First-principles data

## FeB-type HfSi (Pnma), dilute Y impurity
DFT-r2SCAN results
remark: it replaces Hf
heat of solution at saturation: 0.60 eV
change of volume: 7.9 Å³ per solute atom

## C (Fd-3m), Ge on C's site next to a vacancy of C
DFT-HSE06 results
transition level above valence band (+1/0): 0.40 eV
transition level below conduction band (+1/0): 4.90 eV
transition level above valence band (0/-1): 1.93 eV
transition level below conduction band (0/-1): 3.38 eV
transition level above valence band (-1/-2): 2.76 eV
transition level below conduction band (-1/-2): 2.55 eV

## alpha-As2Te3 (C2/m), (2 0 1) surface, outermost layer Te, subsurface Te and As, from the bulk band edges
DFT-HSE06 results
ionization potential: 5.03 eV

## In6Se7 (P2_1/m), P dopant on a Se site, 2e site at (0.24, 0.25, 0.23), most favorable growth conditions for the defect
r2SCAN+rVV10 with HSE06 band edges results
formation energy with Fermi level at valence band top (charge +1): 1.51 eV
formation energy with Fermi level at valence band top (charge 0): 0.75 eV
formation energy with Fermi level at valence band top (charge -1): 0.76 eV

## TiV2C2 (Immm), (001) surface, ending in C over V
DFT-r2SCAN results
work function: 4.36 eV

## SrTiN2 (P4/nmm), interstitial H
DFT-HSE06 results
transition level above valence band (+1/0): 1.96 eV
transition level below conduction band (+1/0): 0.00 eV

## monoclinic Ga2O3, N dopant on an O site paired with a C dopant on an O site
DFT-HSE06 results
remark: C_O–N_O(+4) may not be converged; the host may rearrange around C_O–N_O(+4); C_O(+5) may not be converged
binding energy (positive if they attract) (Fermi level at the host's own trapped hole's level): -3.24 eV

## Ir3Ca5O12 (P-62m), (10-10) surface, outermost layer O, subsurface O and CaIr
DFT-r2SCAN results
tensile surface stress averaged over directions: 0.2 N/m

## V2Mg2O7 (P-1), Eu dopant on a Mg site, 2i site at (0.07, 0.29, 0.58)
r2SCAN with HSE06 band edges results
transition level above valence band (+2/+1): 0.47 eV
transition level below conduction band (+2/+1): 3.85 eV
transition level above valence band (+1/0): 2.79 eV
transition level below conduction band (+1/0): 1.53 eV

## alumotantite (TaAlO4), O interstitial
DFT-HSE06 results
transition level above valence band (+2/+1): 0.82 eV
transition level below conduction band (+2/+1): 4.14 eV
transition level above valence band (+1/0): 1.06 eV
transition level below conduction band (+1/0): 3.90 eV
transition level above valence band (0/-2): 3.22 eV
transition level below conduction band (0/-2): 1.74 eV

## ScB12 (Fm-3m)
DFT-r2SCAN results
energy of formation: -0.23 eV per atom

## Al5CoMn4 (P4/mmm), (0 0 1) surface, outermost layer Al, subsurface Mn, Al, Mn and Al and, on the other side, outermost layer Mn, subsurface Al, Mn, Al and Co
DFT-r2SCAN results
mean surface energy: 1.99 J/m²
mean tensile surface stress averaged over directions: 0.0 N/m

## PrTlTe2 (R-3m), (0001) surface, outermost layer half a layer of Tl, subsurface Te
r2SCAN+rVV10 results
outer atoms move out from slab middle (Tl): -0.38 Å

## keutschite (Cu2AgAsS4), (0 0 1) surface, outermost layer half a layer of Cu, subsurface 2 S
DFT-r2SCAN results
surface energy: 0.37 J/m²

## Bi2SrO4 (C2/m), H interstitial, at the chemical potential limit most favorable to the defect
r2SCAN+rVV10 with HSE06 band edges results
formation energy with Fermi level at valence band top (charge +1): -1.97 eV
formation energy with Fermi level at valence band top (charge -1): 4.49 eV

## SnO2 (P4_2/mnm), Al_i diffusion, rutile, +3 charge state
DFT-r2SCAN results
migration barrier (along [0 0 1]): 0.25 eV
upper bound on the migration barrier (in all three dimensions): 2.68 eV